* AgAu₂Zn (110) surface [No. 123], 6.3 Å film: r²SCAN+SOC specific surface energy 1.01 J/m²
* Al₅Fe₂Ti (100) surface [No. 139], 9.8 Å film: MACE-MPA-0 (machine-learned potential) specific surface energy 1.81 J/m²
* FeCo4Al3 [P4/mmm], (110) surface, 4.0 Å film: DFT-PBEsol specific surface energy 2.47 J/m²
* CeCuOS (100) surface [No. 129], 7.7 Å film: DFT-PBEsol specific surface energy 0.88 J/m²
* Au₃BaGe (100) surface [No. 107], 7.1 Å film: DFT-HSE06 (remark: doubtful: it includes the strain energy of another functional's geometry) specific surface energy 0.64 J/m²
* Sr2Sc2O5 [C2/m], (010) surface, 8.2 Å film: DFT-r2SCAN specific surface energy 1.09 J/m²
* C₄TaV₅ (100) surface [No. 12], 6.1 Å film: MACE-MPA-0 (machine-learned potential) specific surface energy 2.27 J/m²
* Ge₂PdY (001) surface [No. 63], 8.5 Å film: DFT-HSE06 (remark: doubtful: it includes the strain energy of another functional's geometry) specific surface energy 0.92 J/m²
* BeCd₂MgTe₄ (010) surface [No. 8], 8.8 Å film: DFT-PBEsol specific surface energy 0.27 J/m²
* W2Al [P-3m1], (11-20) surface, 11.1 Å film: DFT-PBEsol specific surface energy 2.69 J/m²
* Cu₄ScZr₃ (110) surface [No. 123], 4.5 Å film: DFT-HSE06 (remark: doubtful: it includes the strain energy of another functional's geometry) specific surface energy 1.59 J/m²
* AlCa₂F₈ (100) surface [No. 12], 4.4 Å film: DFT-r2SCAN specific surface energy 0.71 J/m²
* Co₂Fe₅NiPt₂ (110) surface [No. 99], 7.6 Å film: MACE-MPA-0 (machine-learned potential) specific surface energy 2.15 J/m²
* CrP₂ (100) surface [No. 12], 14.1 Å film: MS1 (remark: doubtful: it includes the strain energy of another functional's geometry) specific surface energy 1.54 J/m²
* Ag₄Al₃ (112̄0) surface [No. 166], 5.8 Å film: DFT-r2SCAN specific surface energy 1.01 J/m²
* La2AuCu [Pmn21], (100) surface, 9.3 Å film: SevenNet-l3i5 (machine-learned potential) specific surface energy 0.53 J/m²
* Al₃Mn₂Si₂ (010) surface [No. 8], 4.5 Å film: DFT-PBEsol (remark: doubtful: the cells may differ in a second way, such as a distortion that only some of them made, so their differences needn't come from the stated change) specific surface energy 2.01 J/m²
* AlPtY (010) surface [No. 62], 8.7 Å film: MACE-MPA-0 (machine-learned potential) specific surface energy 1.31 J/m²
* AuMg₃Zn₂ (110) surface [No. 123], 4.7 Å film: DFT-r2SCAN (remark: doubtful: the cells may differ in a second way, such as a distortion that only some of them made, so their differences needn't come from the stated change) specific surface energy 0.81 J/m²
* Al₃As₃Ga₂Sb₂ (100) surface [No. 44], 8.3 Å film: DFT (LDA) (remark: doubtful: it includes the strain energy of another functional's geometry) specific surface energy 0.76 J/m²
* RhSnSr (100) surface [No. 129], 13.4 Å film: PET-OMAD-S (machine-learned potential) specific surface energy 0.73 J/m²
* Co₃Ni₂ (112̄0) surface [No. 166], 3.7 Å film: DFT-PBEsol specific surface energy 2.83 J/m²
* As₃GaIn₃P (112̄0) surface [No. 156], 8.4 Å film: PBEsol+D3(BJ) (remark: doubtful: it includes the strain energy of another functional's geometry) specific surface energy 0.78 J/m²
* Cu₂MgSe₄Si (100) surface [No. 121], 8.5 Å film: GAM (remark: doubtful: it includes the strain energy of another functional's geometry) specific surface energy 0.66 J/m²